First-principles data

Formula; Case; Theory; Remark; Activation energy for reaction out of the adsorbed state from the Arrhenius equation at 250 °C [eV]; lg(k/s⁻¹) for the reaction starting from the adsorbed state, 250 °C; log10 of the backward rate constant (s⁻¹) at 250 °C; log10 of the reaction probability at 250 °C
amorphous Si3N4 film surface with NH2 and NH site densities of 4.3 and 4.3 nm⁻², respectively; "reaction N-H* + Ru(EtCp)2 → N-Ru(EtCp)* + EtCpH (Ru(EtCp)2 = bis(ethylcyclopentadienyl)ruthenium) at a full inhibitor layer of (3-aminopropyl)triethoxysilane (bound by APTES → SiC9H22NO3* + H*; 1.7 per nm²), less one molecule per cell,, 1.16 nm² slab cell, gas phase at 10 Pa"; transition-state theory on optB88-vdW//r²SCAN+rVV10; "not checked against measurements; an unconfirmed saddle; its edge-sharing tetrahedra may be unusually reactive; one patch of a glass that a learned potential made; the slab has a lower form; with estimated vibrations"; 2.34; -9.6; 10.5; -16.7